Simulation summary

formula, functional, "shortest interfacial C–Si bond, adsorbate C to surface Si [Å]", max. C-C bond length (adsorbate) [Å]
cyclo[C(CH3)CH2CH2CH2CH] adsorbed on Si-terminated ZrSi2(021) (axes c < a < b), rev-vdW-DF2, 1.97, 1.59